DFT results

According to PBE, a (100) slab of TiTaSi2 (thickness ≈ 7 Å, indices referred to the ordered cell) has a computed energy band gap of 0.0 eV.